Computed values

DFT-HSE06 gives an interstitial N atom next to a substitutional Ge atom in diamond cubic Si (No. 227) (charge 0, spin 1/2, about Cs symmetry, nucleus: Si with 1 N at 1.76 Å, 2 Si at 2.33 Å and 1 Ge at 2.49 Å, 3.0 Å from the atom with the most spin) a site spin magnetisation (Voronoi-cell integration) of 0.015 electrons, an integrated s spin density inside the atomic PAW sphere of 0.006 electrons, a site-projected net spin of p character (PAW sphere) of 0.004 electrons and an atomic d spin population ρd (PAW sphere) of 0.001 electrons.